According to PBEsol, Mg5Sb in Cmmm has a density of states within about 0.4 eV of the Fermi level of 0.403 states/eV per atom. At the PET-OMAD-S (machine-learned potential) level, Ge5Si in P31m shows a formation energy of 0.01 eV/atom. According to PBEsol, HfAu5 in C2/m has a bulk modulus of 167 GPa. At the PBEsol level, Tl2CrF6 in P-3m1 shows a magnetic moment of 0.22 μB/atom. According to HISS, Y2FeCo3 in P63/mmc has a magnetic moment of 0.94 μB/atom. At the HSEsol+SOC level, Sc2Pd2Pb in P4/mbm shows a density of states within about 0.4 eV of the Fermi level of 0.387 states/eV per atom. At the WC level, Sn4P5N3 in R3 (remark: doubtful: it includes the strain energy of another functional's geometry) shows an energy of mixing from SnN2 and SnP2 in the Pa-3 structure of 70.07 meV/atom. At the r²SCANh level, a Te-on-I substitution in SrCaNI in P63mc (1 in 8) shows a computed gap between filled and empty levels of 0.000 eV.